Computed values

| formula | space group | system | theory | remark | top optical phonon [cm⁻¹] |
|---|---|---|---|---|---|
| cubic YRhTe (yttrium rhodium telluride) | F-43m, cubic | - | PBEsol | without LO-TO splitting | 188 |
| orthorhombic In2GaAlSb4 (indium gallium aluminum antimonide) | Amm2, orthorhombic | - | PET-OMAD-S (machine-learned potential) | without LO-TO splitting | 295 |
| tetragonal Ta-Ni compound TaNi | P4/mmm, tetragonal | - | HSE06 | without LO-TO splitting | 218 |
| rhombohedral Ga4Al3As3Sb4 | R3m, rhombohedral | - | r2SCAN | without LO-TO splitting | 366 |
| CsTaOI3Br | P1 | - | rVV10 | without LO-TO splitting | 472 |
| cubic Li-Zr-Cu compound LiZrCu4 | F-43m, cubic | - | HSE06 | without LO-TO splitting | 354 |
| hexagonal Zr-Pd-Sn compound ZrPdSn | P6_3mc, hexagonal | - | PET-OMAD-S (machine-learned potential) | without LO-TO splitting | 205 |
| LaPd2SbAs | Cmcm | on the lattice of LaMn2SbAs | PET-OMat-S (machine-learned potential) | doubtful: it relaxed to a cell whose proportions differ from the given one's by over 8%; without LO-TO splitting | 218 |
| monoclinic Ge2STe | Cm, monoclinic | +0.5% (100) biaxial strain | SevenNet-l3i5 (machine-learned potential) | doubtful: it relaxed to a cell whose proportions differ from the given one's by over 8%; without LO-TO splitting | 212 |
| MgIn2SnN4 | I-42m | - | HSE12 | without LO-TO splitting | 661 |
| tetragonal tungsten digermanide | I4/mmm, tetragonal | under uniaxial strain of -1% in the [110] direction | PBEsol | without LO-TO splitting | 269 |
| tetragonal Ru-Sn compound RuSn2 | I4/mcm, tetragonal | (110)-plane biaxial strain: +2%, cell clamped out of plane | PBEsol | without LO-TO splitting | 213 |
| hexagonal Al-Cu compound AlCu | P6/mmm, hexagonal | under uniaxial strain of -2.4% in the [1-100] direction | SevenNet-0 (machine-learned potential) | without LO-TO splitting | 348 |
| orthorhombic WV2C3 (tungsten vanadium carbide) | Amm2, orthorhombic | - | PET-OMat-S (machine-learned potential) | without LO-TO splitting | 610 |
| cubic Y6InBiO2 (yttrium indium bismuth oxide) | Fm-3m, cubic | +1% strain along [110], no Poisson relaxation | r2SCAN | without LO-TO splitting | 355 |
| In2ZrF6 | P-3m1 | -1.2% biaxial strain in the (0001) plane | optB88-vdW | without LO-TO splitting | 556 |